Calculations on MoAg (Cmmm) (-1% equibiaxial strain in (100)) with PBE yield a wavenumber of the lowest-lying optical phonon at the Brillouin zone centre (negative if imaginary) of 91.06 1/cm.